First-principles data

With r2SCAN, we obtain for zincblende beryllium selenide a change of the gap with temperature near 300 K at a fixed lattice, with r2SCAN's phonons of -0.324 meV/K.
Calculations on CdAlSbTe [R3m, no. 160] with r2SCAN yield a change of the gap with temperature near 300 K at a fixed lattice, with r2SCAN's phonons of -0.359 meV/K.
Calculations on ordered MgSe₀.₅S₀.₅ [P4̄m2, no. 115] with r2SCAN yield a change of the gap with temperature near 300 K at a fixed lattice, with r2SCAN's phonons of -0.893 meV/K.
Calculations on RbSbS3 [P21] with r2SCAN yield a change of the gap with temperature near 300 K at a fixed lattice, with r2SCAN's phonons of -0.889 meV/K.